DFT results

According to LDA, Li2HgCl3I (space group P1) (remark: doubtful) has a directionally averaged hole effective mass (harmonic mean) of 2.104 mₑ.

At the HSE06+D3(BJ) level, monoclinic CaOBr (space group C2/m) shows a frequency of the highest optical mode at Γ in the computed cell of 952.0 cm⁻¹.